{"formula": "TlSn2Cl6", "sg": "C2/m", "xc": "r2SCAN+rVV10", "reflectance dip wavelength [nm]": 460, "reflectance at the dip minimum [%]": 9}
{"formula": "NbCoNi4", "sg": "F-43m", "xc": "r2SCAN", "reflectance dip wavelength [nm]": 460, "reflectance at the dip minimum [%]": 56}
{"formula": "ZrPdZn4", "sg": "P6/mmm", "xc": "r2SCAN", "reflectance dip wavelength [nm]": 480, "reflectance at the dip minimum [%]": 43}
{"formula": "Y8CAs3S3", "sg": "R-3m", "xc": "r2SCAN", "reflectance dip wavelength [nm]": 660, "reflectance at the dip minimum [%]": 17}
{"formula": "K4IrH6", "sg": "Im-3m", "xc": "r2SCAN", "reflectance dip wavelength [nm]": 600, "reflectance at the dip minimum [%]": 1}
{"formula": "La3Rh2Pd2Ge4", "sg": "Immm", "xc": "r2SCAN", "reflectance dip wavelength [nm]": 390, "reflectance at the dip minimum [%]": 39}
{"formula": "La2PtAu2", "sg": "C2/m", "xc": "r2SCAN", "reflectance dip wavelength [nm]": 470, "reflectance at the dip minimum [%]": 36}
{"formula": "Y2SnGe2", "sg": "P4/mbm", "xc": "r2SCAN", "reflectance dip wavelength [nm]": 430, "reflectance at the dip minimum [%]": 49}
{"formula": "ScZrIrPd", "sg": "F-43m", "xc": "r2SCAN", "reflectance dip wavelength [nm]": 440, "reflectance at the dip minimum [%]": 30}
{"formula": "Y5TeSe4", "sg": "C2/m", "xc": "r2SCAN+rVV10", "reflectance dip wavelength [nm]": 400, "reflectance at the dip minimum [%]": 8}
{"formula": "NbRu2Ir", "sg": "P4/mmm", "xc": "r2SCAN", "reflectance dip wavelength [nm]": 740, "reflectance at the dip minimum [%]": 57}
{"formula": "TiNbMn", "sg": "Imma", "xc": "r2SCAN", "reflectance dip wavelength [nm]": 440, "reflectance at the dip minimum [%]": 53}